MnRhSn in P63/mmc, #194 / DFT-r2SCAN / Re εr at 633 nm wavelength -2.3 / imaginary part of the dielectric constant at a wavelength of 633 nm 15
La3Rh2Ge3 in Cmcm, #63 / DFT-r2SCAN / Re εr at 633 nm wavelength 2.8 / imaginary part of the dielectric constant at a wavelength of 633 nm 16
Sc2ZrRu in Immm, #71 / DFT-r2SCAN / Re εr at 633 nm wavelength 2.5 / imaginary part of the dielectric constant at a wavelength of 633 nm 23
CaNiAl6 in P4/mmm / DFT-r2SCAN / Re εr at 633 nm wavelength 5.2 / imaginary part of the dielectric constant at a wavelength of 633 nm 19